Computed values

Q: What does MACE-MPA-0 (machine-learned potential) give for TaCoCu2Al4 (space group P4/mmm, #123) (remark: doubtful: it relaxed to a cell whose proportions differ from the given one's by over 8%)?
A: The Voigt–Reuss–Hill shear modulus is 40.93 GPa, the Young's modulus E in the Hill approximation is 112.6 GPa, the single-crystal elastic constant C11 is 204.3 GPa, the single-crystal elastic constant C12 is 127.5 GPa, the single-crystal elastic constant C13 is 141.0 GPa and the single-crystal elastic constant C33 is 152.4 GPa.

Q: What does SevenNet-l3i5 (machine-learned potential) give for SrCaAgN (space group Cmcm)?
A: The Voigt–Reuss–Hill shear modulus is 22.63 GPa, the Young's modulus E in the Hill approximation is 57.15 GPa, the Poisson's ratio (Hill) is 0.262, the longitudinal sound speed in the polycrystalline material is 3.966 km/s, the speed of sound (shear waves, polycrystal) is 2.251 km/s and the ΘD (elastic) is 261.3 K.

Task: estimate the PET-OMAD-S (machine-learned potential) result for LiBa2CuAs2 (space group P-6m2).
Answer: Voigt–Reuss–Hill shear modulus 29.70 GPa, Young's modulus E in the Hill approximation 73.12 GPa, single-crystal elastic constant C11 90.94 GPa, single-crystal elastic constant C12 25.30 GPa, single-crystal elastic constant C13 27.72 GPa and single-crystal elastic constant C33 67.46 GPa

Task: estimate the optPBE-vdW result for HfSe2 (space group Pa-3, #205).
Answer: Voigt–Reuss–Hill shear modulus 34.44 GPa, Young's modulus E in the Hill approximation 91.19 GPa, E − E(Pnma) 43.37 meV per atom, Poisson's ratio (Hill) 0.324 and longitudinal sound speed in the polycrystalline material 4.150 km/s

Task: estimate the PET-OMat-S (machine-learned potential) result for TiNi6Pb (space group P4/mmm, #123).
Answer: Voigt–Reuss–Hill shear modulus 69.05 GPa, Young's modulus E in the Hill approximation 181.4 GPa, single-crystal elastic constant C11 236.2 GPa, single-crystal elastic constant C12 125.8 GPa, single-crystal elastic constant C13 129.5 GPa and single-crystal elastic constant C33 220.6 GPa

Q: What does PET-OMat-S (machine-learned potential) give for CaCoPdGe2 (space group I-4m2)?
A: The Voigt–Reuss–Hill shear modulus is 35.17 GPa, the Young's modulus E in the Hill approximation is 92.47 GPa, the single-crystal elastic constant C11 is 126.3 GPa, the single-crystal elastic constant C12 is 41.01 GPa, the single-crystal elastic constant C13 is 71.28 GPa and the single-crystal elastic constant C33 is 140.4 GPa.

Task: estimate the MACE-MPA-0 (machine-learned potential) result for YSc4N5 (space group R-3m).
Answer: Voigt–Reuss–Hill shear modulus 150.1 GPa, Young's modulus E in the Hill approximation 352.9 GPa, single-crystal elastic constant C11 380.1 GPa, single-crystal elastic constant C12 82.68 GPa, single-crystal elastic constant C13 75.35 GPa and single-crystal elastic constant C33 404.9 GPa

Q: What does r2SCAN give for Ga2Al4As5P (space group P3m1, #156)?
A: The Voigt–Reuss–Hill shear modulus is 46.05 GPa, the Young's modulus E in the Hill approximation is 115.3 GPa, the single-crystal elastic constant C11 is 145.6 GPa, the single-crystal elastic constant C12 is 51.07 GPa and the single-crystal elastic constant C13 is 34.46 GPa.